Calculated properties

Calculations on a freestanding HfO₂ membrane with (101) faces and 6 cation layers, derived from the tetragonal P42/nmc polymorph (indexed on a 3.6 × 3.6 × 5.2 Å cell, bare, doped with 2 Al for Hf and 1 O vacancy per 45 Å² cell, dopants in the middle layers) with r2SCAN+rVV10 (remark: not checked against measurements; the doped film is only metastable) yield an energy of solution with corundum consumed and monoclinic HfO₂ released of 1.191 eV per Al and a magnitude of the doping-induced change in the vacuum-level step of 0.10 eV.